Crystal	Functional	Work of separation [J/m²]	Shortest distance across [Å]	Interface dipole [eV]
orthorhombic Zn2SnO4(100) [spinel (110)] deposited on tetragonal ZrO2(100)	r²SCAN+rVV10	2.06	1.99	1.52